{"compound": "FeCo5Ni2", "space_group": "I4/mmm, #139", "method": "DFT (PBEsol)", "elastic constant C13 [GPa]": 183.5, "elastic constant C33 [GPa]": 321.4, "elastic constant C44 [GPa]": 154.2, "largest atomic spin magnetic moment [μ_B]": 2.506, "Hill-averaged Poisson ratio": 0.299, "polycrystalline longitudinal sound velocity [km s⁻¹]": 6.379}
{"compound": "Co2PtNi", "space_group": "I4/mmm, #139", "method": "hybrid DFT (HSE06)", "remark": "doubtful: it includes the strain energy of another functional's geometry", "formation energy [eV atom⁻¹]": -0.29}
{"compound": "MnPdPtO6", "space_group": "P312, #149", "method": "PBEsol+DMFT", "maximum long-time d-shell magnetic moment in the paramagnetic phase [μ_B]": 2.976, "largest unscreened (instantaneous) d-shell local moment [μ_B]": 3.166}
{"compound": "ThP2S6", "space_group": "P42/m, #84", "system": "neutral oxygen interstitial defect, 36-site supercell", "method": "SOGGA", "calculated largest gap near EF [eV]": 2.468, "calculated HOMO-LUMO gap [eV]": 2.468}
{"compound": "HfTe2", "space_group": "P63mc", "system": "Sc substituting for Hf, 1 in 8", "method": "r²SCAN+D3(BJ)", "mean density of states in a window of roughly ±0.4 eV centred on EF [states/eV per atom]": 0.193}
{"compound": "NiCu2Al", "space_group": "R3m, #160", "system": "(11-20) slab, 3.9 Å thin film", "method": "HISS", "remark": "doubtful: it includes the strain energy of another functional's geometry", "surface energy [J/m²]": 1.66}
{"compound": "IrAg2Zn8", "space_group": "Immm", "system": "(001) surface, 17.0 Å film", "method": "hybrid DFT (HSE06)", "mean density of states in a window of roughly ±0.2 eV centred on EF [states/eV per atom]": 0.265}
{"compound": "Ti2Nb2CN3", "space_group": "P4/mmm, #123", "system": "(1 1 0) slab, 6.5 Å thin film", "method": "DFT (PBEsol)", "surface energy [J/m²]": 1.56}
{"compound": "Ca3Cu2Al7", "space_group": "C2/m, #12", "system": "(1 0 0) slab, 9.0 Å thin film", "method": "hybrid DFT (HSE06)", "work function φ [eV]": 3.50}
{"compound": "Pd2Te3Se", "space_group": "P21, #4", "system": "neutral tellurium interstitial, 24-atom cell, chemical potentials of the pure elements", "method": "vdW-DF-C09", "remark": "doubtful: it includes the strain energy of another functional's geometry", "E_form [eV]": 2.92}
{"compound": "Ta4WMn5", "space_group": "P4/mmm", "system": "(110) surface, 8.5 Å film", "method": "DFT (r2SCAN)", "work function φ [eV]": 4.74}
{"compound": "Mg3Zn4S7", "space_group": "Cm, #8", "system": "neutral sulfur vacancy (site 7 of 7), 42-atom cell, chemical potentials of the pure elements", "method": "hybrid DFT (HSE06)", "remark": "doubtful: it includes the strain energy of another functional's geometry", "E_form [eV]": 4.08}
{"compound": "AlPSiS", "system": "neutral antisite sulfur on the phosphorus sublattice in a sheet, 48-site supercell", "method": "DFT (r2SCAN)", "remark": "doubtful: the cell's symmetry or starting geometry may have kept it from a lower structure", "distance between the outermost atomic planes [Å]": 4.535, "average outward displacement of the defect's nearest neighbors [Å]": 0.075, "largest displacement of a host atom [Å]": 0.075}
{"compound": "WRu3CoSi5", "space_group": "P4mm, #99", "system": "(1 1 0) slab, 8.2 Å thin film", "method": "DFT (PBEsol)", "calculated E_gap [eV]": 0.00}
{"compound": "W3Co2Rh", "space_group": "P-1, #2", "method": "hybrid DFT (HSE06)", "mean density of states in a window of roughly ±0.4 eV centred on EF [states/eV per atom]": 0.622}
{"compound": "CsAuF6 (cesium hexafluoroaurate)", "space_group": "R-3, #148", "system": "(11-20) slab, 8.0 Å thin film", "method": "optB88-vdW", "valence band maximum below the vacuum level [eV]": 8.92}